| formula | case | functional | remark | segregation energy from an interstitial site in bulk Al3Sc (negative if bound) (most stable site) [eV] |
|---|---|---|---|---|
| interstitial H at the Σ5 (310)[001] symmetric tilt grain boundary in L12 Al3Sc | one solute atom per 1.06 nm² | GGA-PBEsol | not checked against measurements | -0.71 |